Computed values

| Formula | Space group | Case | Method | Theoretical VBM–CBM gap [eV] |
|---|---|---|---|---|
| Nb6PdGa | R-3 | - | DFT (PBEsol) | 0.00 |
| rhombohedral SnGeO3 | R-3, no. 148 | - | hybrid DFT (HSE06) | 2.75 |
| tetragonal Ni2RuTi2Si5 | I4mm, no. 107 | ordering with I4mm symmetry, 56% of pairs unlike | hybrid DFT (HSE06) | 0.00 |
| orthorhombic C3H20N4S10 | Fmm2, no. 42 | at 0.5 gigapascals | PBE0 | 3.20 |